With TPSS, we obtain for Ga3BN4 (P-43m) a mixing enthalpy with respect to F-43m BN and F-43m GaN of 195.6 meV atom⁻¹.